When H2AlCl5 (space group P1) is calculated with r2SCAN+D3(BJ) (remark: doubtful), the directional harmonic mean hole mass ⟨1/mh*⟩⁻¹ is 4.513 m_e. When a neutral Cu vacancy in Ag2CuAl (space group P2/m) (32-atom cell, from the pure elements) is calculated with r2SCAN+SOC (remark: doubtful: it includes the strain energy of another functional's geometry), the ΔEf is 0.60 eV. We ran r2SCAN on Pt2La3Ge2 (space group Immm) and found that its average DOS within approximately ±0.4 eV of the Fermi level is 0.715 states/eV per atom. We ran MS1 on AlIn7PAs7 (space group Pmm2) and found that its calculated widest DOS gap near the Fermi level EF is 0.296 eV and its calculated E_LUMO − E_HOMO is 0.296 eV. When the (10-10) surface of SnNiSc (space group P-62m) (18.5 Å thick layer) is calculated with r2SCAN, the average DOS within approximately ±0.2 eV of the Fermi level is 0.493 states/eV per atom. We ran DD-r2SCANH on CdZnSiF8 (space group Cm) and found that its calculated Eg is 9.36 eV. We ran PBEsol on the (11-20) surface of HfBaP2 (space group R-3m) (9.7 Å thick layer) and found that its workfunction is 3.44 eV. When Mn3CoIr2Si6 (space group C2/m) is calculated with BEEF-vdW, the average DOS within approximately ±0.4 eV of the Fermi level is 0.388 states/eV per atom and the mixing energy relative to MnCoSi2 and MnIrSi2 in the P4/mmm structure is 9.779 meV/atom. We ran PET-OMAD-S (machine-learned potential) on Rh5LuLaB4 (space group Fmm2) and found that its G_VRH is 71.42 GPa, its polycrystalline Young's modulus (Hill) is 189.5 GPa, its highest zone-center phonon frequency of the computed cell is 730.6 cm⁻¹, its mixing energy relative to La2Rh5B4 and Lu2Rh5B4 in the Fmmm structure is 9.288 meV/atom, its isotropic Poisson ratio (VRH) is 0.327 and its vL (polycrystal) is 5.332 km s⁻¹. When the (0001) surface of Co3Ti (space group R-3m) (12.3 Å thick layer) is calculated with r2SCAN (remark: doubtful), the workfunction is 4.78 eV. When a tellurium substitutional on selenium (Te_Se) (next to 3 Mo) in Mo3NbS4Se4 (space group Pmm2) (substitution level 1/8) is calculated with r2SCAN+D3(BJ), the unit-cell parameter a is 3.294 Å, the b is 12.65 Å, the cell length c is 5.698 Å, the ⟨d⟩ from the doped site to its 3 NNs is 2.704 Å and the relative change in volume per atom is 1.668 %. We ran PET-OMAD-S (machine-learned potential) on a neutral tantalum vacancy (Vac_Ta) in V3WTa2C6 (space group C2/m) (24-site supercell, all Δμ = 0 relative to the elemental phases) and found that its ΔEf is 4.24 eV.